{"formula": "orthorhombic titanium disilicide", "sg": "#63", "case": "C49-type, a < c < b, tensile loading in the [001] direction, all other stress components zero", "xc": "DFT-r2SCAN", "small-strain Young's modulus [GPa]": 283}
{"formula": "orthorhombic Ag₃Sn", "sg": "#59", "case": "D0a, b < c < a, uniaxial tension along [100], other stresses relaxed", "xc": "DFT-r2SCAN", "small-strain Young's modulus [GPa]": 68}